Task: estimate the DFT (r2SCAN) result for K2AlF5 (space group #123).
Answer: lowest optical phonon frequency at Γ (imaginary shown as negative) 99.02 cm-1, average electronic part of the relative permittivity 1.808, long-wavelength refractive index n∞ averaged over polarisation directions 1.345 and birefringence n∥ − n⊥ relative to the optic axis 0.023

Task: estimate the PET-OMat-S (machine-learned potential) result for Pb4MgS3Se2 (space group #107) (with the lattice vectors of Pb4CdS3Se2).
Answer: lowest optical phonon frequency at Γ (imaginary shown as negative) -67.27 cm-1